We ran r²SCAN on Sc-site Zr (6-fold site) in Sc3Cu4Ge4 (C2/m) (site fraction 1/9) and found that its cell length a is 7.641 Å, its unit cell dimension b is 13.26 Å, its c lattice constant is 4.007 Å, its mean distance between the dopant and its 6 nearest neighbours is 2.846 Å and its relative change in volume per atom is -0.159 %.
We ran revTPSS on Sn substituting for Al (site 2 of 2) in ScAl2GaO6 (R3) (1 in 8) and found that its calculated widest gap in the density of states around EF is 2.919 eV and its calculated occupied-unoccupied gap is 0.000 eV.
We ran GGA-PBEsol on a neutral H interstitial in ScAgH4Cr2O10 (P-1) (36-atom cell) and found that its total spin moment ms of the cell is 1 Bohr magnetons.
We ran r²SCAN on ordered BePbP0.5As1.5 (C2) and found that its atomic volume is 22.7 Å³ per atom.
When FeSi2 (Cmce) is calculated with PBEsol+DMFT, the maximum long-time d-shell magnetic moment in the paramagnetic phase is 0.000 Bohr magnetons and the largest instantaneous d-shell moment m_inst is 1.554 Bohr magnetons.
When Co4Ni(010) surface (Immm) (7.0 Å thick layer) is calculated with rVV10, the average DOS within approximately ±0.2 eV of the Fermi level is 1.176 states/eV per atom, the spin polarisation in the vicinity of the Fermi level is -71.44 % and the largest atomic spin magnetic moment is 1.796 Bohr magnetons.
When a neutral vacant Al site (next to 3 Al, 8 Cu and 1 Ga) in Cu7GaAl4 (P-1) (24-atom supercell, referenced to the pure elements) is calculated with r²SCAN (remark: doubtful), the formation energy is 1.05 eV.
When the neutral K self-interstitial in KGeVCl6 (P312) (27-atom supercell, referenced to the pure elements) is calculated with WC (remark: doubtful: it includes the strain energy of another functional's geometry), the formation energy is -2.02 eV.
In experiments on Cu2MnSiS4 (orthorhombic, Pmn21), the density is 3.7431 g/cm³ (calculated from X-ray cell). We ran HSE on Cu2MnSiS4 (I-42m) and found that its cell length a is 5.391 Å, its c lattice constant is 10.36 Å, its ρ is 3.731 g/cm^3, its average nearest-neighbor distance is 2.225 Å and its average distance between Cu and its 4 nearest neighbours is 2.323 Å.
When potassium aurate (Cmcm) is calculated with r²SCAN, the calculated energy gap is 1.88 eV.
When N-site O (site 1 of 3) in Al5BN3As3 (P3m1) (site fraction 1/12) is calculated with mBEEF (remark: doubtful: it includes the strain energy of another functional's geometry), the substitution energy is -0.77 eV.
We ran DFT-LDA on the (010) surface of MgZrNi2 (Amm2) (10.1 Å film) and found that its average DOS within approximately ±0.2 eV of the Fermi level is 0.815 states/eV per atom.